First-principles data

ZB gallium arsenide, Sn–vacancy complex (Sn_Ga–Va_Ga), charge -1, spin 1/2, about C1 symmetry, nucleus: As with 4 Ga at 2.45 to 2.48 Å, 4.07 Å from the atom with the most spin, the higher in isotropic coupling's size of 2 such; DD-PBE0 on HSE06 geometries (remark: probably depends on the cell's size; sensitive to the k-mesh); ⁷⁵As nuclear quadrupole coupling constant 10.8 MHz; atomic spin population (Voronoi partitioning) 0.046 electrons